Computed values

Task: estimate the HISS result for an As substitutional on N (site 3 of 4) in Al3Ga2N4P (R3m) (1/12 substitution).
Answer: DOS near E_F (about ±0.4 eV) 0.020 states/eV per atom